PBEsol run on TaNO (C2/m), -0.5% uniaxial strain along [010] finished: hole mass (harmonic mean over directions) = 1.050 m_e, energy relative to the unstrained cell = 0.349 meV/atom, uniaxial stress, positive in tension = -1.523 GPa